Computed values

## the reaction Ti(N(CH3)2)2Cp(NH)* + H* → Ti(N(CH3)2)Cp(NH)* + HN(CH3)2* on N/Ti-terminated TiN(100)
RPBE//rev-vdW-DF2 results
remark: this method puts whole depositions too far uphill
Δ$_{r}$E for separately adsorbed species: -1.68 eV

## vapor-phase conversion of Nb(CH$_{3}$)$_{3}$Cl$_{2}$ and AlH$_{3}$ into NbH(CH$_{3}$)$_{2}$Cl$_{2}$ and AlH$_{2}$(CH$_{3}$) by exchange of ligands
transition-state theory with Eckart tunneling on ωB97M-V//ωB97X-D3(BJ) results
remark: not checked against measurements; overstated, as the saddle lies below the reactants
log₁₀ of the rate coefficient in cm³ molecule⁻¹ s⁻¹ at 100 °C in the high-pressure limit: -9.4
log₁₀ of the rate coefficient in cm³ molecule⁻¹ s⁻¹ at 200 °C in the high-pressure limit: -9.4
log₁₀ of the rate coefficient in cm³ molecule⁻¹ s⁻¹ at 300 °C in the high-pressure limit: -9.7
log₁₀ of the rate coefficient in cm³ molecule⁻¹ s⁻¹ at 400 °C in the high-pressure limit: -10.1

## surface reaction Ta(N(CH$_{3}$)$_{2}$)(ads) → Ta(ads) + N(CH$_{3}$)$_{2}$(ads) on Al$_{3}$Ta(110) (Al termination)
r²SCAN+rVV10//rev-vdW-DF2 results
remark: the same calculation in rev-vdW-DF2 missed its lab check; no saddle was found on the path
proposed-path barrier height above the adsorbed initial state: 0.75 eV

## the intermediate in the aqueous cleavage of the Si-C bond of Si(OH)3-CH2NH2 (a cluster model of a low-k film, as made or after a plasma) by acid hydrolysis with H3O⁺, 3 further explicit waters, etchant at 1 mol/L, associative path; at this point: adduct
B3LYP-D4/C-PCM results
silicon–carbon separation along the bond to the leaving group: 1.896 Å

## O in place of one Co atom 4.1 Å below the Al/Co-terminated CoAl(110) surface, O relaxes off the site
RPBE on rescaled rev-vdW-DF2 geometries results
remark: the same calculation in rev-vdW-DF2 missed its lab check on pure metals
substitutional incorporation energy of O from H$_{2}$O gas, with H$_{2}$ released and the displaced Co placed in ferromagnetic solid Co: 2.17 eV

## polar orthorhombic HfO$_{2}$ (space group 29) with cation-site In at 12.5% and compensating O vacancies on 3.12% of the O sublattice, unstressed, disorder represented by a single Hf$_{28}$In$_{4}$O$_{62}$ quasirandom cell
LDA results
remark: not checked against measurements
a-axis lattice constant: 5.182 Å
lattice parameter b: 5.001 Å
c-axis lattice parameter: 5.027 Å

## Ge (Fd$\bar{3}$m, #227), nickel replacing germanium at the Shockley partial of 30° character, Burgers vector 1/6⟨112⟩, line along ⟨110⟩, glide plane (111), core structure: glide set, with its core atoms paired along the line, one defect per 16.1 Å of line
r2SCAN results
remark: not checked against measurements
ε(0/-1) − E$_{VBM}$ in the bulk: 0.09 eV

## GaAs, F dopant on an As site, charge +2, atom: F with 2 Ga at 2.06 to 2.07 Å, part of the defect
r2SCAN results
ground-state Bader charge of F: -0.76 e